Computed values

formula	space group	case	theory	result	observed
In₃Ga₂P₃As₂	Imm2	-	DFT (LDA)	unit-cell parameter a 4.046 Å; lattice constant b 4.047 Å; lattice parameter c 28.79 Å; density ρ 5.119 g cm⁻³; average nearest-neighbor distance 2.451 Å; separation of the closest pair of atoms 2.383 Å	-
InGaAl2N4	P-42m	Zn substituting for Al, 12.5% Zn	DFT-PBE	unit-cell parameter a 4.620 Å; lattice parameter c 4.597 Å; average distance from the dopant site to its 4 nearest neighbors 2.062 Å; volume change per atom 1.010 %	-
chalcopyrite ZnSnSb₂	-	-	DFT (LDA)	unit-cell parameter a 6.220 Å; lattice parameter c 12.50 Å	a = 6.273, c = 12.546 Å (chalcopyrite, 298 K)
GaAlAs2	P3m1	-	DFT-r2SCAN	unit-cell parameter a 4.000 Å; lattice parameter c 26.34 Å	-
WMoS₃Se	P3m1	-	PBE+D3(BJ)	unit-cell parameter a 3.181 Å; lattice parameter c 12.27 Å	-
CsB3C5	Amm2	-	DFT-PBEsol	unit-cell parameter a 6.049 Å; lattice constant b 4.909 Å; lattice parameter c 9.537 Å	-
ZrTiC₂	R-3m	-	DFT-PBE	unit-cell parameter a 3.212 Å; lattice parameter c 15.64 Å	-
ilmenite-type ZnGeO₃	R-3	-	DFT-PBEsol	unit-cell parameter a 4.982 Å; lattice parameter c 13.83 Å; density ρ 6.235 g cm⁻³; average nearest-neighbor distance 1.903 Å; separation of the closest pair of atoms 1.881 Å	a = 4.957, c = 13.86 Å (ilmenite type, high-pressure phase)
Ag₆InSn	P4/mmm	-	DFT-PBEsol	unit-cell parameter a 4.168 Å; lattice parameter c 8.253 Å	-
MoGeSi	I4mm	-	DFT-PBE	unit-cell parameter a 3.276 Å; lattice parameter c 8.079 Å; density ρ 7.535 g cm⁻³; average nearest-neighbor distance 2.635 Å; separation of the closest pair of atoms 2.632 Å	-
monoclinic KO3Cl	P21/m	F substituting for Cl, 1 in 8	DFT-r2SCAN	unit-cell parameter a 4.655 Å; lattice constant b 5.551 Å; lattice parameter c 6.987 Å; average distance from the dopant site to its 3 nearest neighbors 2.038 Å; volume change per atom 0.443 %	-
MgPbO₂	P4/nmm	-	DFT-PBEsol	unit-cell parameter a 3.979 Å; lattice parameter c 9.104 Å; density ρ 6.072 g cm⁻³; average nearest-neighbor distance 2.155 Å; separation of the closest pair of atoms 1.990 Å	-